Computed values

1. Rb2PdAsP (space group P21/m, #11), +2.4% biaxial strain in the (001) plane: r²SCAN E_strained − E_unstrained 2.696 meV/atom, average in-plane stress (tensile positive) 0.568 GPa
2. NaGaAs (space group C2/m, #12), +2.25% shear strain between [001] and [010]: rSCAN E_strained − E_unstrained 0.508 meV/atom, shear stress 0.310 GPa
3. wurtzite-derived Mg2PN3, +1% uniaxial strain along [001], other dimensions held: GGA-PBEsol E_strained − E_unstrained 0.662 meV/atom, σ_uniaxial (tensile > 0) 1.954 GPa
4. chalcopyrite CuBS2, +3% biaxial strain in the (110) plane, other dimensions held: GGA-PBEsol E_strained − E_unstrained 22.35 meV/atom, average in-plane stress (tensile positive) 8.098 GPa
5. elemental silicon-III, -3% biaxial strain in the (001) plane: SCC-DFTB (tight binding) E_strained − E_unstrained 24.19 meV/atom, average in-plane stress (tensile positive) -7.252 GPa
6. Mg4HgS2Se3 (space group R3m), +2.4% shear strain between [11-20] and [0001]: r²SCAN E_strained − E_unstrained 0.701 meV/atom, shear stress 0.369 GPa
7. GaAlB2N4 (space group R3m), +1% biaxial strain in the (0001) plane, other dimensions held: PET-OMAD-S (machine-learned potential) E_strained − E_unstrained 3.002 meV/atom, average in-plane stress (tensile positive) 5.640 GPa
8. CsPb2F5 (space group I4/mmm, #139), -1.6% uniaxial strain along [100]: r²SCAN E_strained − E_unstrained 1.169 meV/atom, σ_uniaxial (tensile > 0) -1.207 GPa